A Ga atom occupying a Co lattice site in Ru2Ir9Co (#123) (1 out of 4) was studied in vdW-DF2 (remark: doubtful: it includes the strain energy of another functional's geometry), where its ΔE_sub equals -0.25 eV.

Within r2SCAN, a Ba atom occupying a Rb lattice site in Cs2RbAlCl6 (#225) (1 out of 4) is found to have a ΔE_sub of 1.14 eV.

Within HSE06, a Bi atom occupying a Sn lattice site in Ag2CuSnS4 (#82) (1 out of 4) is found to have a ΔE_sub of 0.98 eV.

Within WC, a Zn atom occupying an In lattice site in Ag3In (#12) (1 out of 8) (remark: doubtful: it includes the strain energy of another functional's geometry) is found to have a ΔE_sub of 0.12 eV.

Within PET-OMat-S (machine-learned potential), an In atom occupying a Si lattice site in BeAg2SiTe4 (#82) (1 out of 4) is found to have a ΔE_sub of -0.57 eV.

Ni substituting for Si in V5MnSi2 (P-4m2) (1 in 8) was studied in HSE06, where its ΔE_sub equals 2.75 eV.

Within optB88-vdW, Zn substituting for Al in Al2C (P63/mmc) (1 in 36) (remark: doubtful: it includes the strain energy of another functional's geometry) is found to have a ΔE_sub of 1.20 eV.

Within HSE06, a Ti atom occupying a Zr lattice site (site 1 of 2) in HfZrMoN3 (#187) (1 out of 8) (remark: doubtful: it includes the strain energy of another functional's geometry) is found to have a ΔE_sub of 0.08 eV.